Simulation summary

crystal & symmetry & case & method & surface formation energy [J/m^2] \\
\hline
BiInO3 & Pna21 & (010) surface, 11.3 Å film & DFT-r2SCAN & 0.96 \\